Zn(C2H5)2 on bare Rh(111), coverage 1.01 per nm², reacted: split into ZnC2H5 (on Rh) and C2H5 (on Rh), 1 Zn-C bond opened / vdW-DF2 (remark: the same calculation in r2SCAN+rVV10 missed its lab check) / reactive adsorption energy from the gas (negative if exothermic): -1.67 eV
AlN(0001) slab in which three of every four top aluminum atoms carry NH2 and the fourth carries NH3, reaction N-H* + Mo(NMe2)4 → N-Mo(NMe2)3* + HNMe2 (Mo(NMe2)4 = tetrakis(dimethylamido)molybdenum), 1.00 nm² surface unit cell, gas-phase pressure of 10 Pa / transition-state theory on optB88-vdW//r2SCAN+rVV10 (remark: not checked against measurements; a structure isn't fully relaxed; its electronic state is in doubt; the polar slab has an unscreened field) / common logarithm of k_des in s⁻¹ for the volatile product at 250 °C: 12.6
CH(CH2CH3)CH2CH2CH2CH2CH2 ring adsorbed on Ru(10-11) / rev-vdW-DF2 (remark: this method missed its lab check) / E_ads (negative if bound): -0.98 eV / energy of formation from CH4(g) and H2(g): 4.02 eV
zinc-blende InAs, Ca-for-In substitution / r2SCAN+rVV10 with HSE06 band edges (remark: spin-orbit coupling matters here, and is left out; may be too deep; only probably shallow; this method missed its lab check) / ε(−/0) − Ev: 0.05 eV / Ec − ε(−/0): 0.38 eV